* adsorbed CH₃C(CH₃)CHC(CH₃)CH₃ on Ru(0001): rev-vdW-DF2 (remark: some starts fell apart, so it may be short-lived) nearest-neighbour C_ads–Ru_surf distance 2.17 Å, maximum C–C bond distance in the adsorbate 1.52 Å